Calculations on a slab model of the (010) surface of HgCd2Te3 (film thickness ~14 Å, {110}-oriented with respect to the parent cubic axes) with DFT-r2SCAN yield an E_vac − E_CBM of 4.1 eV.
With DFT (LDA), we obtain for a Sr_Ba center in Nb4BaO6 (space group P4/mmm) (1 in every 4 substituted) (remark: doubtful: it includes the strain energy of another functional's geometry) a ΔE_sub of 0.3 eV.
With DFT-HSE06, we obtain for thallium gallium diselenide (space group I4/mcm) a calculated direct gap E_g,dir of 1.059 eV.
Calculations on Ga11CdSc4 (space group Ama2) (distant dopant pair) with DFT (LDA) (remark: doubtful: it includes the strain energy of another functional's geometry) yield a binding energy E_b of the defect pair (negative for attraction) of 0.051 eV.
Calculations on a v_Al^{0} center (4-fold site) in Al6Zn2Ni (space group P31m) (27-atom cell, μ_i = μ_i(pure element)) with r2SCAN+rVV10 yield a formation energy E_f of 1.2 eV.
With DFT-PBEsol, we obtain for a v_Pt^{0} center (next to 2 Cr, 8 Pt and 2 Sb) in Pt6CrSb (space group P4/mmm) (32-site supercell) a mean radial displacement of the defect's first coordination shell (positive outward) of -0.059 angstrom and a largest atomic shift in the host crystal of 0.166 angstrom.
Calculations on the (110) surface of MoRu3Al2 (space group P4/mmm) (8.4 Å film) with PET-OMAD-S (machine-learned potential) yield an E_surf of 2.5 J/m2.
Calculations on Pd2Ca4N (space group I4/mmm) with DFT-r2SCAN yield a D(E) averaged from about 0.4 eV below to about 0.4 eV above E_F of 0.424 states/eV per atom.
With MACE-MPA-0 (machine-learned potential), we obtain for Mn substituting for Co in Ti3NbRu3Co (space group Amm2) (1 in 4) a ΔE_sub of -0.4 eV.
With PET-MAD-S 1.6 (machine-learned potential), we obtain for Sn2Ge2SeS5 (space group P2_1) (remark: doubtful: it includes the strain energy of another functional's geometry) a SnGeSe3–SnGeS3 mixing energy (P21/c endmembers as reference) of 3.375 meV atom⁻¹.
Calculations on a v_O^{0} center (site 5 of 5) in AgSe2O5 (space group P-1) (32-site supercell) with sX-LDA (remark: doubtful: the cells may be in different spin or electronic states, so their differences needn't come from the stated change) yield a calculated largest gap near E_F of 1.172 eV and a calculated electronic gap between occupied and empty levels of 0.757 eV.
With DFT-HSE06, we obtain for a Mg_Bi center in BiZr2As (space group P6_3/mmc) (1 in every 8 substituted) a ΔE_sub of 2.4 eV.
Calculations on NiCa4S6 (space group R-3c) with DFT (LDA) (remark: doubtful: it includes the strain energy of another functional's geometry) yield a formation enthalpy of -1.8 eV atom⁻¹.
With PET-OMat-S (machine-learned potential), we obtain for a Nb_Hf center (next to 12 Al, 1 Hf and 3 Ti) in ordered Hf0.75Ti0.25Al2 (space group R3m) (1 in every 12 substituted) a ΔE_sub of 0.5 eV.
Calculations on TiNbWRu (space group Pmmm) with DFT-r2SCAN yield an a-axis length of 3.148 angstrom, a unit cell dimension b of 4.432 angstrom and a length of lattice vector c of 4.506 angstrom.
Calculations on a v_In^{0} center (site 1 of 5) in In12La3Ca (space group P4/mmm) (32-site supercell) with DFT-PBEsol yield a D(E) averaged from about 0.4 eV below to about 0.4 eV above E_F of 0.504 states/eV per atom.
Calculations on a neutral B vacancy (site 4 of 6) in Na3B20 (space group Cmmm) (46-atom cell) with DFT-r2SCAN yield a D(E) averaged from about 0.4 eV below to about 0.4 eV above E_F of 0.064 states/eV per atom.
Calculations on the barium zincate(010) surface (space group Pna2_1) (11.0 Å thick film) with DFT-r2SCAN yield an ionization potential of 3.8 eV.
Calculations on the AuY5Te4(001) surface (space group I4/m) (9.1 Å thick film) with DFT-HSE06 yield an E_vac − E_F of 3.2 eV.
With DFT-HSE06, we obtain for the (100) surface of stannite Cu2HgSiTe4 (space group I-42m) (15.2 Å film) a calculated direct gap E_g,dir of 0.606 eV.
Calculations on a Sn_In^{0} center in Rh6In3B2Sn2 (space group P-62m) (26-atom cell, μ_i = μ_i(pure element)) with DFT-PBEsol yield a formation energy E_f of -0.4 eV.
With DFT-r2SCAN, we obtain for the IrBa3O7(100) surface (space group P4/mbm) (11.6 Å thick film) a net magnetization of 0.1 μB/atom.
With AM05, we obtain for an Y_Sc^{0} center (site 2 of 2) in Al2Sc3YN6 (space group P2/m) (24-atom cell, μ_i = μ_i(pure element)) (remark: doubtful: it includes the strain energy of another functional's geometry) a formation energy E_f of 0.5 eV.
With r2SCAN-L, we obtain for a neutral native vanadium interstitial in VSiC2 (space group P3m1) (48-atom cell, μ_i = μ_i(pure element)) (remark: doubtful: it includes the strain energy of another functional's geometry) a formation energy E_f of 1.1 eV.